compound, system, functional, remark, result
"6-atom Ru cluster on CH3-terminated Si(111), with one CH3 per top-layer Si atom", "most stable configuration found, no reaction with the surface", HSE06+D3(BJ)//r2SCAN+rVV10, the same calculation in r2SCAN+rVV10 missed its lab check; may include a change of the surface itself; an atom lies within the surface; the lowest form lies wholly beneath the top layer; the program warned about an electronic state; the flat form isn't level, binding energy per atom against free atoms (positive if bound) 5.80 eV; energy to split into adsorbed clusters of 4 and 2 atoms 3.25 eV
Nb3 cluster on Al(111), "most stable configuration found, no reaction with the surface", DFT (PBEsol), the same calculation in r2SCAN+rVV10 missed its lab check; the program warned about an electronic state, binding energy per atom against free atoms (positive if bound) 6.05 eV